First-principles data

Calculations on the gas-phase reaction Al(CH3CH(CH2)CH3)2(CH3) → AlH(CH3CH(CH2)CH3)(CH3) + CH3C(CH2)CH3 with transition-state theory on ωB97M(2)//PBE0-D3(BJ) with Lindemann falloff (remark: the same calculation in ωB97M-V missed its lab check on main-group rates) yield a log10 k(T, p) in s⁻¹ for T = 300 °C, p = 100 Pa, bath gas N2 of 2.5.

With r2SCAN + a Boltzmann size-effect model, we obtain for delta-Pd2Al3 [P-3m1] ((10-11) top surface, current in that plane and perpendicular to [-12-10], single crystal with fully diffuse surfaces) (remark: not checked against measurements; its bulk resistivity comes from a calculation that missed its lab check) a 295 K resistivity of a square nanowire, 5 nm × 5 nm cross-section of 47.7 μΩ-cm, a 295 K resistivity of a square nanowire, 10 nm × 10 nm cross-section of 27.3 μΩ-cm and a 295 K resistivity of a square nanowire, 20 nm × 20 nm cross-section of 16.9 μΩ-cm.

Calculations on HCOOH* → HCOO* + H* on Cu(111) with RPBE//rev-vdW-DF2 (remark: the reactant is unbound in this method, so this means little) yield an activation barrier relative to the adsorbed reactant of 0.73 eV.

With transition-state theory on PBE0-D3(BJ), we obtain for the gas-phase reaction Sr(dmap)2 + H2O → Sr(OH)(dmap) + Hdmap (dmap: 1-dimethylamino-2-propoxo) (remark: not checked against measurements; the saddle lies below the separated products; the reactants first form a complex; the barrier from the reactants' complex may be much higher) a log10(k′/s⁻¹), with k′ the pseudo-first-order rate constant at 100 Pa co-reactant and 200 °C of 5.2, a log10(k′/s⁻¹), with k′ the pseudo-first-order rate constant at 100 Pa co-reactant and 300 °C of 6.0 and a log10(k′/s⁻¹), with k′ the pseudo-first-order rate constant at 100 Pa co-reactant and 400 °C of 6.6.

Calculations on the Co impurity in the Σ = 7 (0001) twist grain boundary of hcp ruthenium (substitutional (Ru replaced), solute loading 0.75 atoms per nm²) with PBEsol yield a magnetic moment at the Co solute site of 0.68 Bohr magnetons.

Calculations on gaseous Ti(NH3)⁺ (quartet, cation of: amminetitanium) with ωB97M-V//ωB97X-D3(BJ) (remark: the doublet is spin-contaminated, so the true gap may differ much) yield an electronic energy of the S = 1/2 state relative to the S = 3/2 state of 0.49 eV.

Calculations on SiHCl3 adsorbed on TiN(111), with a full layer of NH in the places of the next N (coverage 1.08 per nm², intact) with r2SCAN+rVV10 (remark: an idealized termination) yield a net charge of the adsorbed species by Bader partitioning of 0.00 e and a Φ(with adsorbate) − Φ(without adsorbate) of -0.26 eV.

With rev-vdW-DF2, we obtain for Pt-doped stepped Rh(211) (one substitutional dopant in the top plane) (remark: this method missed its lab check on pure metals) a reaction energy ΔE for host + Pt(s) → Pt-substituted host + Rh(s) of -0.44 eV and a segregation energy ΔE_seg referenced to a like site 4.5 Å beneath the surface (negative values favour this site) of -0.39 eV.

With ωB97M-V, we obtain for the gas-phase reaction InI3 + H2O → InI2(OH) + HI a magnitude of the imaginary vibrational frequency at the first-order saddle point of 107 cm-1, a transition-state O-H bond length (bond being broken) of 1.932 Å, a transition-state In-I bond length (bond being broken) of 3.137 Å, an interatomic distance between iodine and hydrogen in the transition state, for the bond that forms of 1.642 Å and an interatomic distance between indium and oxygen in the transition state, for the bond that forms of 2.016 Å.

Calculations on Y/H co-substituted polar orthorhombic Hf0.5Zr0.5O2, Y at 3.12% of the cation sublattice and H at 1.56% of the anion sublattice (stress-free, one Zr16Hf15YO63H SQS, monodomain, 1 = long axis, 3 = polarization direction with fluorite as the nonpolar reference) with HSE06 (remark: not checked against measurements) yield a stiffness tensor element c11 of 361 GPa, a stiffness tensor element c22 of 408 GPa, a stiffness tensor element c33 of 401 GPa, a stiffness tensor element c23 of 131 GPa, a stiffness tensor element c13 of 104 GPa and a stiffness tensor element c12 of 139 GPa.

Calculations on the reaction O-H* + Si2Cl6 → O-Si(SiCl3)Cl2* + HCl at a full inhibitor layer of (dimethylamino)trimethylsilane (bound by SiMe3(NMe2) + H* → SiC3H9* + C2H7N; 2.8 per nm²), less one molecule per cell, on a-SiO2 with a surface OH coverage of 4.1 per nm² (A = 1.45 nm², P = 10 Pa) with transition-state theory on optB88-vdW//r2SCAN+rVV10 (remark: not checked against measurements; one patch of a glass that a learned potential made; the slab has a lower form; with estimated vibrations) yield a log10(net TOF / s⁻¹) at 250 °C, without competing reactions of -6.0, a log10(net TOF / s⁻¹) at 400 °C, without competing reactions of -4.9 and a log10(net TOF / s⁻¹) at 550 °C, without competing reactions of -4.3.

With PBEsol, we obtain for the bcc Mo(110) / Al-terminated Cmmm Al2Ti(001) junction (listed from the bottom up, matched at 14:4 surface cells, strained by up to 2.4%, each crystal's close-packed rows turned from the last one's by 5°) (remark: the same calculation in r2SCAN missed its lab check; an idealized interface) a work of adhesion between bottom Mo and top Al2Ti of 3.87 J m-2.

With scalar-relativistic r2SCAN, we obtain for a system of two uncharged Cd atoms in free space (lowest electronic state found, interaction energy divided by the bare nuclear Coulomb repulsion) (remark: not checked against measurements) a Coulomb screening factor for atoms 0.35 Å apart of 0.0933, a Coulomb screening factor for atoms 0.4 Å apart of 0.0736, a Coulomb screening factor for atoms 0.45 Å apart of 0.0598, a Coulomb screening factor for atoms 0.5 Å apart of 0.0495, a Coulomb screening factor for atoms 0.6 Å apart of 0.0339 and a Coulomb screening factor for atoms 0.7 Å apart of 0.0227.

Calculations on the gas-phase reaction HfCl4 + HOSiH2OSiH2OH → Hf(OSiH2OSiH2OH)Cl3 + HCl (second reactant: a molecular model of a pair of neighbouring silanols; surface modeled: silica) with CCSD(T)//ωB97X-D3(BJ) (remark: not checked against measurements; the new group bends back onto the metal, which a surface may not allow) yield a ΔH_r(T = 298 K) of -62.1 kJ/mol.

Calculations on the reaction RuO3(OH)* → RuO4* + H* on Ru/Si-terminated CsCl-type RuSi(110) with r2SCAN+rVV10//rev-vdW-DF2 (remark: this method puts whole depositions too far uphill) yield a ΔE_r (each adsorbed species calculated separately) of 0.45 eV.

Calculations on a complex of a S atom occupying an O lattice site and a F atom occupying an O lattice site in zinc(II) oxide (ZnO) (charge +1, atom: S with 4 Zn at 2.22 to 2.25 Å, part of the defect) with r2SCAN ΔSCF (remark: such values missed their lab check, which had only other elements) yield a S 2p binding energy minus that of sulfur substituting for oxygen in charge state 0 of 0.51 eV, an initial-state component of the S 2p XPS chemical shift, referenced to sulfur substituting for oxygen in the 0 charge state of 0.50 eV and a S 2p XPS shift due to final-state effects (referenced to sulfur substituting for oxygen in the 0 charge state) of 0.01 eV.